{"compound": "cubic RePtNiGa", "space_group": "F4̄3m, cubic", "system": "on the lattice of MnPtNiGa", "method": "DFT-PBE", "N(E) within ~0.2 eV of E_F [states/eV per atom]": 1.144, "⟨v_F⟩ [10⁵ m/s]": 2.565, "highest spin magnetic moment among all atomic sites [μB]": 0.000}
{"compound": "tetragonal Y₂RuFeSi₂", "space_group": "P4̄m2, tetragonal", "method": "TPSS", "N(E) within ~0.2 eV of E_F [states/eV per atom]": 0.796}
{"compound": "rhombohedral Ga₂Se₂Te", "space_group": "R3m, rhombohedral", "method": "DFT (LDA)", "N(E) within ~0.2 eV of E_F [states/eV per atom]": 0.295}
{"compound": "PbSiCSn", "space_group": "P3m1", "method": "DFT-r2SCAN", "N(E) within ~0.2 eV of E_F [states/eV per atom]": 0.292, "⟨v_F⟩ [10⁵ m/s]": 8.254}
{"compound": "trigonal MnCo₂", "space_group": "P3̄m1, trigonal", "system": "at 7.5 GPa", "method": "PW91", "N(E) within ~0.2 eV of E_F [states/eV per atom]": 1.431, "⟨v_F⟩ [10⁵ m/s]": 3.058}
{"compound": "orthorhombic ordered Ta₀.₅Nb₀.₅As₀.₂₅P₀.₇₅", "space_group": "Pmm2, orthorhombic", "system": "+2.4% uniaxial strain along [100]", "method": "DFT-PBEsol", "remark": "doubtful: the k-mesh, or the interpolation on it, may be too coarse", "N(E) within ~0.2 eV of E_F [states/eV per atom]": 0.117}
{"compound": "SnSi2Ge3", "space_group": "P3m1", "system": "+2.4% uniaxial strain along [1-100]", "method": "SCAN", "N(E) within ~0.2 eV of E_F [states/eV per atom]": 0.026}
{"compound": "germanium-I", "method": "DFT (LDA)", "N(E) within ~0.2 eV of E_F [states/eV per atom]": 0.017}
{"compound": "Co4GePt", "space_group": "P-6m2", "system": "on the lattice of Co4GeSi", "method": "DFT-PBE", "N(E) within ~0.2 eV of E_F [states/eV per atom]": 1.118, "near-E_F spin polarization [%]": -47.07, "highest spin magnetic moment among all atomic sites [μB]": 1.522}
{"compound": "AuCo2BiO4", "space_group": "C2/m", "system": "-3% biaxial strain in the (001) plane", "method": "DFT-PBEsol", "N(E) within ~0.2 eV of E_F [states/eV per atom]": 0.316, "half-trace of the in-plane stress tensor (compression negative) [GPa]": -9.373}
{"compound": "TaMoS₂Se₂", "system": "2D sheet", "method": "DFT-PBEsol", "N(E) within ~0.2 eV of E_F [states/eV per atom]": 0.497}
{"compound": "Sr2CuCl4I2", "space_group": "I4/mmm", "system": "at 1.5 GPa", "method": "rVV10", "N(E) within ~0.2 eV of E_F [states/eV per atom]": 0.374}